First-principles data

When LiYSe$_2$ (R-3m) is calculated with r²SCAN, the energy above the convex hull is 0.0 meV/atom, the cohesive energy (E$_{coh}$) is 4.65 eV per atom and the crystallographic density D$_x$ is 4.54 g/cm³.
We ran r2SCAN+rVV10 on SbNS (P2$_1$/c) and found that its energy above the convex hull is 90 meV/atom, its cohesive energy (E$_{coh}$) is 3.66 eV per atom, its crystallographic density D$_x$ is 3.06 g/cm³ and its formation energy with SOC is -0.100 eV per atom.